Calculated properties

trigonal SnSbBr in P3m1 by r2SCAN+D3(BJ) => density 5.490 g/cm³, mean distance to the nearest neighbour 2.943 Å, lattice constant a 4.296 Å, lattice constant c 6.063 Å, mean distance from the Sb site to its 3 nearest neighbours 2.816 Å
orthorhombic BiF<sub>3</sub> in Pnma, -1.5% biaxial strain in the (001) plane by HSE06@PBE => calculated band gap 5.9 eV